crystal & symmetry & system & functional & remark & work function Φ [eV] \\
\hline
CaCo$_2$P$_2$(1 0 0) surface & I4/mmm, no. 139 & 3.8-Å-thick slab & DFT-r2SCAN & doubtful & 3.96 \\
tetragonal LaC$_2$(1 1 0) surface & I4/mmm, no. 139 & 5.5-Å-thick slab & DFT-r2SCAN & - & 2.09 \\
Y$_3$Ag$_2$ & - & (100)-cut slab, approximately 8 Å thick, with Au on the outermost Ag sites & DFT-PBE & - & 3.38 \\
ordered NbTe0.5S0.5Se & - & two-dimensional crystal & DFT-HSE06 & doubtful: this k-mesh is coarse for a metal & 4.87 \\
TiRhCoAl(1 1 0) surface & P4mm, no. 99 & 6.4-Å-thick slab & DFT-r2SCAN & - & 4.75 \\
TiSnSSe$_3$ & - & chlorine dopant on a sulfur site (ClS) in a sheet, 1/6 substitution & DFT-PBEsol & doubtful & 5.78 \\
MnP-type PdSi(0 1 0) surface & Pnma, no. 62 & 5.2-Å-thick slab & DFT-r2SCAN & - & 4.59 \\
Ni$_3$Fe & - & (111)-cut slab, approximately 10 Å thick, with Co on the outermost Ni sites & DFT-PBE & - & 5.04 \\
orthorhombic RhGe(1 0 0) surface & - & 11.3-Å-thick slab & DFT-r2SCAN & - & 4.64 \\
Hf$_2$RuNi(1 1 0) surface & P4/mmm, no. 123 & 9.1-Å-thick slab & DFT-PBE & - & 4.16 \\
PtNiGeSi & Pmn21 & (100) surface, 7.1 Å film & WC & - & 4.64 \\
RuCo$_2$(0001) surface & P$\bar{3}$m1, no. 164 & 12.5-Å-thick slab & DFT-PBE & - & 4.96 \\